Task: estimate the r²SCAN+rVV10 result for a surface Si atom (bonded to 3 O, and to O of the adsorbate; 1.8 Å below the adsorbate-free surface's top heavy atom) beside the adsorbed product of the step OH* + CF3COOH → O2CCF3* + H2O on non-crystalline SiO₂ carrying 4.1 OH per nm² of surface (coverage 0.69 per nm²) (remark: one small patch, and a learned potential made the glass; the surface is metastable, as it has a lower form; the product may have lower forms).
Answer: shortest bond length Si-O 1.59 Å, longest bond length Si-O 1.63 Å and bond length Si-O (to the adsorbate) 1.67 Å